DFT results

1. Bi₂Se₃O₁₀ (space group C2/c, #15): HSE06 (remark: doubtful: it includes the strain energy of another functional's geometry) formation energy -0.93 eV/atom